1. Au6CrIn (space group P4/mmm), iron incorporated on the chromium sublattice, 1 out of 4: r2SCAN+rVV10 (remark: not the ground state; doubtful: the run may have ended in a false, metastable or unconverged electronic or spin state) substitutional energy 0.71 eV
2. O6Ta3Ti (space group R-3), sulfur incorporated on the oxygen sublattice (4-fold site), 1 out of 24: DFT (r2SCAN) substitutional energy 3.45 eV
3. Al5CdGa5O16 (space group Cm), germanium incorporated on the gallium sublattice (site 3 of 4), 1 out of 5: r2SCAN+D3(BJ) substitutional energy 2.88 eV
4. barium nickel trioxide (space group P6_3mc), scandium incorporated on the barium sublattice, 1 out of 6: vdW-DF-cx (remark: doubtful: it includes the strain energy of another functional's geometry) substitutional energy 1.10 eV
5. ordered Hf0.75Ti0.25O2 (space group Pm), zirconium incorporated on the hafnium sublattice (site 3 of 3), 1 out of 12: DFT (r2SCAN) (remark: doubtful: two programs disagree under PBEsol) substitutional energy 0.09 eV
6. fergusonite yttrium orthoniobate (space group C2/c), rhodium incorporated on the niobium sublattice, 1 out of 4: AM05 (remark: doubtful: it includes the strain energy of another functional's geometry) substitutional energy 8.94 eV
7. stishovite (silicon(IV) oxide) (space group P4_2/mnm), lead incorporated on the silicon sublattice, 1 out of 16: DFT-PBEsol substitutional energy 8.82 eV
8. AlBa2Mg3 (space group R-3m), lead incorporated on the aluminum sublattice, 1 out of 4: MACE-MPA-0 (machine-learned potential) substitutional energy -0.94 eV
9. RuSn4Zn (space group I4/mcm), silver incorporated on the ruthenium sublattice, 1 out of 4: DFT-PBEsol substitutional energy 1.98 eV
10. Al3La9N2 (space group P-3m1), cadmium incorporated on the aluminum sublattice (site 2 of 2), 1 out of 6: DFT-PBEsol substitutional energy 0.12 eV
11. Sn2Si5Ge7 (space group P1), As substituting for Ge (site 2 of 7), 1 in 14: MACE-MPA-0 (machine-learned potential) substitutional energy -0.14 eV
12. BeHg6Te7 (space group R3), gallium incorporated on the mercury sublattice (site 1 of 2), 1 out of 12: DFT (r2SCAN) (remark: doubtful) substitutional energy -0.08 eV
13. laurionite-type BaHIO, yttrium incorporated on the barium sublattice, 1 out of 8: r2SCAN+D3(BJ)-ATM substitutional energy 1.77 eV
14. enargite-type Cu3S4Sb, bismuth incorporated on the copper sublattice (site 1 of 2), 1 out of 12: GAM (remark: doubtful: it includes the strain energy of another functional's geometry) substitutional energy 0.80 eV
15. Zn3V2O8 (space group Cmce), Ag substituting for Zn (site 2 of 2), 1 in 6: DFT (r2SCAN) substitutional energy 3.73 eV
16. 1T-tantalum disulphide, titanium incorporated on the tantalum sublattice, 1 out of 9: DFT (LDA) (remark: doubtful: it includes the strain energy of another functional's geometry) substitutional energy -0.89 eV